First-principles data

InSb3SeTe5 [Pm, #6] was studied in LDA, where its average volume per atom equals 30 Å^3/atom.